DFT results

compound	space group	case	theory	result
hafnon (hafnium silicate)	-	Pt_Si	HSE06	nearest-neighbor Pt-O distance (charge state -1) 1.92 Å; Pt off-site displacement, q = -1 0.00 Å; nearest-neighbor Pt-O distance (charge state -2) 1.97 Å; Pt off-site displacement, q = -2 0.00 Å; nearest-neighbor Pt-O distance (charge state -4) 1.96 Å; Pt off-site displacement, q = -4 0.91 Å
ferroelectric lithium niobate	R3c	Pt_i	DD-RSH-CAM	nearest-neighbor Pt-O distance (charge state 0) 1.98 Å; nearest-neighbor Pt-O distance (charge state -2) 1.91 Å